First-principles data

| Formula | System | Theory | Remark | Nuclear quadrupole coupling constant C_Q of ¹⁷O [MHz] |
|---|---|---|---|---|
| amorphous In-Ga-Zn oxide (In:Ga:Zn = 1:1:4) | O atom (bonded to 1 In, 1 Ga and 2 Zn; 3.58 Å from the defect) at an O vacancy (charge +2; the missing O was bonded to 1 Ga and 2 Zn; nearest metals Zn at 2.1 Å, Zn at 2.3 Å, Ga at 2.9 Å, Zn at 3.1 Å and Zn at 3.2 Å) | HSE06 on r²SCAN geometries | such values missed their lab check; a learned potential made the glass | 3.21 |